Relaxed structures from a DFT study of H2O2 adsorbed on bare hexagonal La2O3(0001)

They can include metastable forms and reference structures, such as a clean host or a free molecule. Learned potentials proposed many of the starting structures, and made any amorphous part.

A slab (H2La36O56), relaxed in r2SCAN+rVV10 with the first 45 atoms held:
94
Lattice="11.7859 0 0 -5.893 10.2069 0 0 0 27" pbc="T T F"
O 1.963 1.134 5
O 5.891 1.134 5
O 9.82 1.134 5
O -0.001 4.536 5
O 3.927 4.536 5
O 7.856 4.536 5
O -1.966 7.938 5
O 1.963 7.938 5
O 5.891 7.938 5
La -0.001 2.267 5.603
La 3.928 2.267 5.603
La 7.856 2.267 5.603
La -1.965 5.67 5.603
La 1.963 5.67 5.603
La 5.892 5.67 5.603
La -3.93 9.072 5.603
La -0.001 9.072 5.603
La 3.928 9.072 5.603
O 3.926 0 7.106
O 7.855 0 7.106
O 11.784 0 7.106
O 1.962 3.402 7.106
O 5.891 3.402 7.106
O 9.819 3.402 7.106
O -0.002 6.805 7.106
O 3.926 6.805 7.106
O 7.855 6.805 7.106
La 1.96 1.131 8.585
La 5.888 1.131 8.585
La 9.817 1.131 8.585
La -0.005 4.533 8.585
La 3.924 4.533 8.585
La 7.853 4.533 8.585
La -1.969 7.936 8.585
La 1.96 7.936 8.585
La 5.888 7.936 8.585
O -0.004 2.265 9.241
O 3.924 2.265 9.241
O 7.853 2.265 9.241
O -1.968 5.668 9.241
O 1.96 5.668 9.241
O 5.889 5.668 9.241
O -3.933 9.07 9.241
O -0.004 9.07 9.241
O 3.924 9.07 9.241
O 1.954 1.119 11.024
O 5.901 1.127 11.034
O 9.813 1.134 11.017
O -0.004 4.541 11.033
O 3.917 4.536 11.021
O 7.85 4.519 11.02
O -1.974 7.935 11.034
O 1.962 7.934 11.021
O 5.9 7.949 11.039
La -0.004 2.266 11.688
La 3.916 2.259 11.694
La 7.857 2.263 11.685
La -1.981 5.66 11.675
La 1.966 5.668 11.677
La 5.886 5.662 11.677
La -3.922 9.077 11.691
La -0.003 9.067 11.681
La 3.921 9.074 11.676
O 3.962 0.007 13.142
O 7.827 6.744 13.14
O 11.748 0.062 13.21
O 1.963 3.391 13.152
O 5.839 3.402 13.159
O 9.82 3.387 13.154
O -0.01 6.816 13.159
O 3.951 6.835 13.162
O 2.023 10.166 13.189
La 0.004 4.59 14.626
La -1.938 7.928 14.642
La 5.901 7.886 14.628
La 1.902 1.105 14.748
La 5.85 1.126 14.665
La 9.784 1.132 14.678
La 3.918 4.505 14.673
La 7.852 4.538 14.659
La 1.974 7.947 14.681
O 7.826 2.265 15.203
O 1.976 5.68 15.24
O -3.909 9.02 15.155
O 3.89 2.24 15.287
O 0.02 2.391 15.331
O -1.974 5.673 15.251
O 5.884 5.654 15.266
O 0.001 9.075 15.268
O 3.929 9.02 15.374
H 4.904 9.634 16.543
H -0.554 1.864 16.687
O 11.511 0.02 16.947
O 10.687 1.194 17.235

A slab (H2La36O56), relaxed in r2SCAN+rVV10 with the first 45 atoms held:
94
Lattice="11.7859 0 0 -5.893 10.2069 0 0 0 27" pbc="T T F"
O 1.963 1.134 5
O 5.891 1.134 5
O 9.82 1.134 5
O -0.001 4.536 5
O 3.927 4.536 5
O 7.856 4.536 5
O -1.966 7.938 5
O 1.963 7.938 5
O 5.891 7.938 5
La -0.001 2.267 5.603
La 3.928 2.267 5.603
La 7.856 2.267 5.603
La -1.965 5.67 5.603
La 1.963 5.67 5.603
La 5.892 5.67 5.603
La -3.93 9.072 5.603
La -0.001 9.072 5.603
La 3.928 9.072 5.603
O 3.926 0 7.106
O 7.855 0 7.106
O 11.784 0 7.106
O 1.962 3.402 7.106
O 5.891 3.402 7.106
O 9.819 3.402 7.106
O -0.002 6.805 7.106
O 3.926 6.805 7.106
O 7.855 6.805 7.106
La 1.96 1.131 8.585
La 5.888 1.131 8.585
La 9.817 1.131 8.585
La -0.005 4.533 8.585
La 3.924 4.533 8.585
La 7.853 4.533 8.585
La -1.969 7.936 8.585
La 1.96 7.936 8.585
La 5.888 7.936 8.585
O -0.004 2.265 9.241
O 3.924 2.265 9.241
O 7.853 2.265 9.241
O -1.968 5.668 9.241
O 1.96 5.668 9.241
O 5.889 5.668 9.241
O -3.933 9.07 9.241
O -0.004 9.07 9.241
O 3.924 9.07 9.241
O 1.956 1.135 11.017
O 5.882 1.119 11.024
O 9.83 1.129 11.033
O -0.007 4.52 11.021
O 3.926 4.542 11.031
O 7.845 4.537 11.021
O -1.956 7.949 11.039
O 1.955 7.936 11.034
O 5.89 7.934 11.021
La 0 2.263 11.685
La 3.924 2.268 11.688
La 7.845 2.26 11.694
La -1.971 5.663 11.678
La 1.949 5.661 11.675
La 5.894 5.669 11.677
La -3.936 9.075 11.676
La 0.007 9.077 11.692
La 3.926 9.069 11.681
O 7.891 0.009 13.141
O -0.03 6.745 13.139
O 3.886 0.061 13.212
O 1.967 3.389 13.154
O 5.89 3.391 13.153
O 9.768 3.404 13.158
O -3.907 6.835 13.162
O 3.918 6.817 13.158
O -5.837 10.166 13.186
La 3.931 4.589 14.627
La -1.958 7.889 14.629
La 1.991 7.928 14.64
La 1.928 1.131 14.678
La 5.834 1.107 14.746
La 9.78 1.127 14.663
La -0.006 4.539 14.657
La 7.847 4.507 14.671
La 5.9 7.947 14.679
O -0.031 2.266 15.199
O 5.904 5.679 15.239
O 0.02 9.022 15.15
O 7.821 2.242 15.285
O 3.949 2.389 15.333
O -1.973 5.655 15.264
O 1.954 5.673 15.25
O 3.929 9.075 15.267
O -3.932 9.02 15.374
H -2.965 9.633 16.552
H 3.378 1.861 16.69
O 3.642 0.015 16.962
O 2.825 1.197 17.238

A slab (H2La36O56), relaxed in r2SCAN+rVV10 with the first 45 atoms held:
94
Lattice="11.7859 0 0 -5.893 10.2069 0 0 0 27" pbc="T T F"
O 1.963 1.134 5
O 5.891 1.134 5
O 9.82 1.134 5
O -0.001 4.536 5
O 3.927 4.536 5
O 7.856 4.536 5
O -1.966 7.938 5
O 1.963 7.938 5
O 5.891 7.938 5
La -0.001 2.267 5.603
La 3.928 2.267 5.603
La 7.856 2.267 5.603
La -1.965 5.67 5.603
La 1.963 5.67 5.603
La 5.892 5.67 5.603
La -3.93 9.072 5.603
La -0.001 9.072 5.603
La 3.928 9.072 5.603
O 3.926 0 7.106
O 7.855 0 7.106
O 11.784 0 7.106
O 1.962 3.402 7.106
O 5.891 3.402 7.106
O 9.819 3.402 7.106
O -0.002 6.805 7.106
O 3.926 6.805 7.106
O 7.855 6.805 7.106
La 1.96 1.131 8.585
La 5.888 1.131 8.585
La 9.817 1.131 8.585
La -0.005 4.533 8.585
La 3.924 4.533 8.585
La 7.853 4.533 8.585
La -1.969 7.936 8.585
La 1.96 7.936 8.585
La 5.888 7.936 8.585
O -0.004 2.265 9.241
O 3.924 2.265 9.241
O 7.853 2.265 9.241
O -1.968 5.668 9.241
O 1.96 5.668 9.241
O 5.889 5.668 9.241
O -3.933 9.07 9.241
O -0.004 9.07 9.241
O 3.924 9.07 9.241
O 1.929 1.143 10.981
O 9.843 1.152 10.992
O -0.001 4.484 10.973
O 3.94 4.553 11.021
O 5.885 7.926 11.041
O 5.891 1.098 11.082
O 7.826 4.535 11.054
O 1.949 7.948 11.087
O -1.944 7.966 11.096
La 7.872 2.248 11.694
La 0.001 2.262 11.682
La 3.9 2.265 11.691
La 1.925 5.64 11.666
La -1.939 5.65 11.695
La 5.887 5.668 11.667
La -3.941 9.101 11.68
La 3.929 9.111 11.675
La 0.012 9.066 11.761
O 8.072 0.126 13.115
O 0.007 6.48 13.087
O 3.662 0.201 13.218
O 2.054 3.394 13.203
O 9.798 3.437 13.167
O -3.895 6.845 13.221
O 3.885 6.8 13.223
O -5.867 10.196 13.178
O 5.765 3.355 13.255
O 0.022 9 14.472
La 3.915 4.627 14.632
La 2.05 7.891 14.594
La 1.92 1.074 14.721
La 5.914 1.128 14.703
La 9.803 1.136 14.685
La 7.859 4.546 14.684
La -0.01 4.564 14.704
La -2.07 7.935 14.685
La 5.867 7.94 14.672
O -0.012 2.268 15.242
O 7.844 2.285 15.273
O -1.989 5.698 15.339
O 1.962 5.703 15.325
O 5.891 5.677 15.261
O 3.914 9.072 15.306
O -4.038 9.03 15.377
O 3.815 2.446 15.659
H 4.182 2.049 16.476
O -1.79 9.969 16.472
O 5.248 0.564 16.959
H -2.361 9.93 17.25

A slab (H2La36O56), relaxed in r2SCAN+rVV10 with the first 45 atoms held:
94
Lattice="11.7859 0 0 -5.893 10.2069 0 0 0 27" pbc="T T F"
O 1.963 1.134 5
O 5.891 1.134 5
O 9.82 1.134 5
O -0.001 4.536 5
O 3.927 4.536 5
O 7.856 4.536 5
O -1.966 7.938 5
O 1.963 7.938 5
O 5.891 7.938 5
La -0.001 2.267 5.603
La 3.928 2.267 5.603
La 7.856 2.267 5.603
La -1.965 5.67 5.603
La 1.963 5.67 5.603
La 5.892 5.67 5.603
La -3.93 9.072 5.603
La -0.001 9.072 5.603
La 3.928 9.072 5.603
O 3.926 0 7.106
O 7.855 0 7.106
O 11.784 0 7.106
O 1.962 3.402 7.106
O 5.891 3.402 7.106
O 9.819 3.402 7.106
O -0.002 6.805 7.106
O 3.926 6.805 7.106
O 7.855 6.805 7.106
La 1.96 1.131 8.585
La 5.888 1.131 8.585
La 9.817 1.131 8.585
La -0.005 4.533 8.585
La 3.924 4.533 8.585
La 7.853 4.533 8.585
La -1.969 7.936 8.585
La 1.96 7.936 8.585
La 5.888 7.936 8.585
O -0.004 2.265 9.241
O 3.924 2.265 9.241
O 7.853 2.265 9.241
O -1.968 5.668 9.241
O 1.96 5.668 9.241
O 5.889 5.668 9.241
O -3.933 9.07 9.241
O -0.004 9.07 9.241
O 3.924 9.07 9.241
O 1.96 1.133 11.021
O 5.881 1.128 11.032
O 9.815 1.126 11.017
O -0.022 4.537 11.04
O 3.925 4.525 11.021
O 7.867 4.534 11.024
O -1.967 7.931 11.034
O 1.973 7.94 11.021
O 5.884 7.948 11.034
La -0.007 2.26 11.676
La 3.92 2.269 11.678
La 7.851 2.264 11.688
La -1.98 5.674 11.691
La 1.965 5.668 11.678
La 5.897 5.663 11.693
La -3.933 9.072 11.68
La 0.007 9.063 11.675
La 3.923 9.075 11.685
O 0.057 6.808 13.139
O 7.824 6.829 13.141
O 7.859 0.007 13.155
O -0.004 0.07 13.187
O 9.78 3.335 13.212
O 1.917 3.405 13.161
O 5.894 3.405 13.153
O 3.945 6.757 13.158
O -1.979 10.191 13.158
La 5.835 1.109 14.625
La 0.03 4.567 14.628
La -1.978 7.966 14.64
La 1.943 1.136 14.679
La 9.832 1.103 14.678
La 3.951 4.542 14.671
La 7.902 4.497 14.747
La 1.956 7.932 14.657
La 5.911 7.905 14.663
O 3.905 2.272 15.238
O -1.939 5.713 15.152
O 3.937 9.046 15.2
O -0.007 9.062 15.249
O 7.731 2.224 15.332
O 1.973 5.67 15.264
O 5.925 5.651 15.286
O -3.941 9.072 15.266
O 0.037 2.292 15.374
H -0.981 2.825 16.544
H 8.474 1.992 16.688
O 9.937 3.149 16.951
O 9.326 1.852 17.236

A slab (H2La36O56), relaxed in r2SCAN+rVV10 with the first 45 atoms held:
94
Lattice="11.7859 0 0 -5.893 10.2069 0 0 0 27" pbc="T T F"
O 1.963 1.134 5
O 5.891 1.134 5
O 9.82 1.134 5
O -0.001 4.536 5
O 3.927 4.536 5
O 7.856 4.536 5
O -1.966 7.938 5
O 1.963 7.938 5
O 5.891 7.938 5
La -0.001 2.267 5.603
La 3.928 2.267 5.603
La 7.856 2.267 5.603
La -1.965 5.67 5.603
La 1.963 5.67 5.603
La 5.892 5.67 5.603
La -3.93 9.072 5.603
La -0.001 9.072 5.603
La 3.928 9.072 5.603
O 3.926 0 7.106
O 7.855 0 7.106
O 11.784 0 7.106
O 1.962 3.402 7.106
O 5.891 3.402 7.106
O 9.819 3.402 7.106
O -0.002 6.805 7.106
O 3.926 6.805 7.106
O 7.855 6.805 7.106
La 1.96 1.131 8.585
La 5.888 1.131 8.585
La 9.817 1.131 8.585
La -0.005 4.533 8.585
La 3.924 4.533 8.585
La 7.853 4.533 8.585
La -1.969 7.936 8.585
La 1.96 7.936 8.585
La 5.888 7.936 8.585
O -0.004 2.265 9.241
O 3.924 2.265 9.241
O 7.853 2.265 9.241
O -1.968 5.668 9.241
O 1.96 5.668 9.241
O 5.889 5.668 9.241
O -3.933 9.07 9.241
O -0.004 9.07 9.241
O 3.924 9.07 9.241
O 1.937 1.113 11.025
O 5.888 1.14 11.047
O 9.84 1.119 11.049
O -0.015 4.54 11.031
O 3.928 4.532 11.011
O 7.844 4.528 11.045
O -1.942 7.919 11.013
O 1.948 7.942 11.032
O 5.893 7.965 11.026
La 3.877 2.235 11.665
La 7.891 2.243 11.687
La 0.01 2.297 11.676
La -1.989 5.66 11.718
La 1.978 5.658 11.702
La 5.89 5.724 11.66
La -3.889 9.046 11.677
La 3.903 9.043 11.676
La -0.011 9.091 11.719
O 5.528 3.614 12.941
O 1.938 3.421 13.134
O 3.893 6.813 13.137
O -1.922 3.367 13.243
O -3.848 6.849 13.185
O -0.004 6.803 13.232
O -1.989 10.094 13.167
O -5.847 10.174 13.226
O 2.026 10.18 13.246
O 6.597 2.979 13.709
La 9.981 1.037 14.602
La 1.977 1.064 14.64
La 5.952 7.955 14.644
La 0.025 4.504 14.696
La -1.936 7.918 14.701
La 2.003 7.927 14.695
La 3.955 4.518 14.817
La 5.907 1.094 15.108
La 7.897 4.555 15.072
O 3.892 2.198 15.205
O 5.922 5.735 15.216
O 0.073 2.241 15.286
O 2.009 5.64 15.324
O 3.983 9.018 15.295
O -1.918 5.662 15.422
O -3.889 9.045 15.357
O 0.026 9.034 15.421
O 8.258 2.046 15.803
H 7.733 2.36 16.574
O 6.279 3.182 16.673
H 5.778 3.496 17.429

A slab (H2La36O56), relaxed in r2SCAN+rVV10 with the first 45 atoms held:
94
Lattice="11.7859 0 0 -5.893 10.2069 0 0 0 27" pbc="T T F"
O 1.963 1.134 5
O 5.891 1.134 5
O 9.82 1.134 5
O -0.001 4.536 5
O 3.927 4.536 5
O 7.856 4.536 5
O -1.966 7.938 5
O 1.963 7.938 5
O 5.891 7.938 5
La -0.001 2.267 5.603
La 3.928 2.267 5.603
La 7.856 2.267 5.603
La -1.965 5.67 5.603
La 1.963 5.67 5.603
La 5.892 5.67 5.603
La -3.93 9.072 5.603
La -0.001 9.072 5.603
La 3.928 9.072 5.603
O 3.926 0 7.106
O 7.855 0 7.106
O 11.784 0 7.106
O 1.962 3.402 7.106
O 5.891 3.402 7.106
O 9.819 3.402 7.106
O -0.002 6.805 7.106
O 3.926 6.805 7.106
O 7.855 6.805 7.106
La 1.96 1.131 8.585
La 5.888 1.131 8.585
La 9.817 1.131 8.585
La -0.005 4.533 8.585
La 3.924 4.533 8.585
La 7.853 4.533 8.585
La -1.969 7.936 8.585
La 1.96 7.936 8.585
La 5.888 7.936 8.585
O -0.004 2.265 9.241
O 3.924 2.265 9.241
O 7.853 2.265 9.241
O -1.968 5.668 9.241
O 1.96 5.668 9.241
O 5.889 5.668 9.241
O -3.933 9.07 9.241
O -0.004 9.07 9.241
O 3.924 9.07 9.241
O 1.955 1.132 11.034
O 5.891 1.13 11.02
O 9.83 1.145 11.039
O -0.011 4.521 11.025
O 3.937 4.531 11.033
O 7.849 4.538 11.017
O -1.968 7.944 11.032
O 1.953 7.939 11.022
O 5.885 7.923 11.021
La 0.007 2.272 11.691
La 3.926 2.264 11.681
La 7.85 2.27 11.676
La -1.969 5.67 11.688
La 1.952 5.662 11.693
La 5.893 5.666 11.685
La -3.945 9.063 11.675
La 0.001 9.072 11.677
La 3.922 9.066 11.678
O 1.998 3.411 13.142
O 5.864 10.147 13.139
O 3.919 0.013 13.158
O 7.879 0.032 13.161
O 5.952 3.362 13.187
O 9.78 3.463 13.212
O -0.002 6.795 13.153
O 3.876 6.806 13.158
O 7.858 6.792 13.154
La 1.991 1.124 14.641
La 9.829 1.085 14.629
La -1.961 7.993 14.624
La 5.901 1.143 14.68
La -0.06 4.509 14.747
La 3.886 4.53 14.663
La 7.821 4.535 14.678
La 1.954 7.909 14.671
La 5.888 7.941 14.657
O 0.021 2.216 15.153
O 5.862 5.668 15.201
O -3.938 9.076 15.249
O 0.012 9.083 15.238
O 3.93 2.272 15.266
O 1.927 5.644 15.286
O -1.944 5.793 15.331
O 3.92 9.057 15.263
O 7.855 2.216 15.374
H 8.828 2.832 16.549
H -2.513 5.267 16.683
O 9.542 3.422 16.955
O 8.725 4.602 17.235

A slab (H2La36O56), relaxed in r2SCAN+rVV10 with the first 45 atoms held:
94
Lattice="11.7859 0 0 -5.893 10.2069 0 0 0 27" pbc="T T F"
O 1.963 1.134 5
O 5.891 1.134 5
O 9.82 1.134 5
O -0.001 4.536 5
O 3.927 4.536 5
O 7.856 4.536 5
O -1.966 7.938 5
O 1.963 7.938 5
O 5.891 7.938 5
La -0.001 2.267 5.603
La 3.928 2.267 5.603
La 7.856 2.267 5.603
La -1.965 5.67 5.603
La 1.963 5.67 5.603
La 5.892 5.67 5.603
La -3.93 9.072 5.603
La -0.001 9.072 5.603
La 3.928 9.072 5.603
O 3.926 0 7.106
O 7.855 0 7.106
O 11.784 0 7.106
O 1.962 3.402 7.106
O 5.891 3.402 7.106
O 9.819 3.402 7.106
O -0.002 6.805 7.106
O 3.926 6.805 7.106
O 7.855 6.805 7.106
La 1.96 1.131 8.585
La 5.888 1.131 8.585
La 9.817 1.131 8.585
La -0.005 4.533 8.585
La 3.924 4.533 8.585
La 7.853 4.533 8.585
La -1.969 7.936 8.585
La 1.96 7.936 8.585
La 5.888 7.936 8.585
O -0.004 2.265 9.241
O 3.924 2.265 9.241
O 7.853 2.265 9.241
O -1.968 5.668 9.241
O 1.96 5.668 9.241
O 5.889 5.668 9.241
O -3.933 9.07 9.241
O -0.004 9.07 9.241
O 3.924 9.07 9.241
O 1.956 1.143 11.034
O 5.89 1.127 11.034
O 9.831 1.135 11.021
O -0.006 4.528 11.017
O 3.924 4.536 11.02
O 7.845 4.53 11.032
O -1.956 7.936 11.024
O 1.942 7.94 11.04
O 5.889 7.928 11.021
La -0.005 2.27 11.685
La 3.925 2.268 11.681
La 7.864 2.258 11.675
La -1.97 5.666 11.688
La 1.957 5.663 11.675
La 5.884 5.672 11.677
La -3.925 9.065 11.693
La -0.017 9.076 11.691
La 3.93 9.07 11.678
O 3.897 0.021 13.143
O 7.914 0.004 13.14
O -1.962 3.409 13.154
O 5.878 3.386 13.157
O 1.961 3.473 13.186
O -0.044 6.741 13.212
O -3.931 6.807 13.153
O 3.882 6.807 13.161
O 5.911 10.159 13.158
La 5.879 1.161 14.641
La 7.798 4.512 14.623
La 1.997 7.971 14.627
La 1.982 1.099 14.663
La 9.813 1.129 14.657
La 0.011 4.505 14.676
La 3.906 4.539 14.679
La -1.917 7.901 14.748
La 5.917 7.943 14.671
O 0.009 2.242 15.201
O 7.85 2.257 15.249
O 5.868 5.675 15.239
O 0.028 9.116 15.157
O 3.916 2.267 15.265
O -2.092 5.625 15.329
O -3.895 9.053 15.287
O 3.938 9.073 15.263
O 1.998 5.696 15.372
H 0.971 6.236 16.543
H -1.355 5.392 16.679
O 0.104 6.554 16.953
O -0.503 5.253 17.232
